Calculated properties

| Compound | Symmetry | Functional | Result |
|---|---|---|---|
| Nb₇VO₂₀ | Immm, no. 71 | GGA-PBEsol | mass per unit volume 4.37 g/cc; ΔE vs. competing phases 23 meV atom⁻¹ |
| Sr₄Ni₃O₁₀ | P2₁/c, no. 14 | r²SCAN | mass per unit volume 5.48 g/cc; ΔE vs. competing phases 23 meV atom⁻¹; cohesive energy per atom 4.96 eV per atom |
| Al₂TeS₄ | I4/m, no. 87 | r²SCAN | mass per unit volume 3.07 g/cc; ΔE vs. competing phases 21 meV atom⁻¹; cohesive energy per atom 3.91 eV per atom |
| CaCu5-type LaCu5 | P6/mmm | r²SCAN | mass per unit volume 8.13 g/cc; ΔE vs. competing phases -13 meV atom⁻¹; cohesive energy per atom 4.04 eV per atom; total DOS at the Fermi energy 0.62 per eV per atom |
| IrO₃ | Im3̄, no. 204 | r²SCAN | mass per unit volume 8.67 g/cc; ΔE vs. competing phases 189 meV atom⁻¹; cohesive energy per atom 4.44 eV per atom; total DOS at the Fermi energy 0.50 per eV per atom |
| KSc₂HfTaN₅ | R3m, no. 160 | r²SCAN | mass per unit volume 7.47 g/cc; ΔE vs. competing phases 67 meV atom⁻¹; cohesive energy per atom 6.40 eV per atom; total DOS at the Fermi energy 0.16 per eV per atom |
| CaBiO2Cl | I4mm | r2SCAN+rVV10 | mass per unit volume 5.78 g/cc; ΔE vs. competing phases 19 meV atom⁻¹; cohesive energy per atom 4.63 eV per atom |
| InAl₃O₆ | R3, no. 146 | r²SCAN | mass per unit volume 5.14 g/cc; ΔE vs. competing phases 62 meV atom⁻¹; cohesive energy per atom 5.90 eV per atom |
| TiCoSi | F4̄3m, no. 216 | r²SCAN | mass per unit volume 5.27 g/cc; ΔE vs. competing phases 221 meV atom⁻¹; cohesive energy per atom 5.22 eV per atom; total DOS at the Fermi energy 0.79 per eV per atom |
| Pd₅Bi₂ | C2/m, no. 12 | r²SCAN | mass per unit volume 12.47 g/cc; ΔE vs. competing phases -8 meV atom⁻¹; cohesive energy per atom 3.84 eV per atom; total DOS at the Fermi energy 0.40 per eV per atom |
| Li₃Zr₆O₂ | P3̄m1, no. 164 | r²SCAN | mass per unit volume 4.82 g/cc; ΔE vs. competing phases 105 meV atom⁻¹; cohesive energy per atom 5.04 eV per atom; total DOS at the Fermi energy 0.37 per eV per atom |
| HgTe₂ | Pnnm, no. 58 | r2SCAN+rVV10 | mass per unit volume 7.72 g/cc; ΔE vs. competing phases 133 meV atom⁻¹; cohesive energy per atom 1.89 eV per atom; total DOS at the Fermi energy 0.25 per eV per atom |